Computed values

Crystal  Space group  Case  Method  Remark  Result
4H-silicon carbide  #186  calcium replacing silicon (CaSi), 4H, Si(k) site, q = -2, defect concentration 1×10²⁰ cm⁻³, free-carrier scattering neglected, directionally averaged  HSE06 (partly with r2SCAN force constants) + T-matrix and Boltzmann transport  the same calculation in r2SCAN missed its lab check on dopants that give free carriers; the defect's scattering is probably a little low; from a small supercell, whose images affect the defect strongly  reduction in lattice thermal conductivity at room temperature 59 %; extra thermal resistivity at room temperature 3.1 m K/kW
a free-standing (111) film of 3 cation layers cut from polar orthorhombic (Pca21) ZrO2  -  polar axis c, with 4 × (O replaced by 2 F) on each face per 46 Å² cell  one-shot HSE06 on r2SCAN+rVV10 orbitals and geometries  not checked against measurements; it may have no barrier to the lower form; only metastable; the k-mesh can miss a band edge  ionisation energy EI on the P+ side 10.21 eV; ionization potential of the negatively polarized surface 10.73 eV; EA of the positively polarized surface 4.25 eV; electron affinity (negative polarization face) 4.77 eV; calculated electronic band gap (counting any surface states) 5.96 eV
clean Ru(0001)  -  tricarbonyl(trimethylenemethane)ruthenium adsorbed on a full inhibitor layer of butylphosphonic acid (bound by BuPO3H2 → PC4H10O3* + ½ H2; 5.7 per nm²), less one molecule per cell,, surface cell area 1.57 nm², p = 10 Pa  transition-state theory on r2SCAN+rVV10  not checked against measurements; the reference layer relaxed to a lower form; with estimated vibrations  common logarithm of the fraction of sites occupied by the intact molecule at equilibrium at 250 °C, disregarding reactions -9.8
reaction Ti(CH3CH(CH3)O)* → Ti(CH3C(CH3)O)* + H* on Si-terminated C54-TiSi2(111)  -  -  rev-vdW-DF2  this method puts whole depositions too far uphill  ΔrE for separately adsorbed species 0.56 eV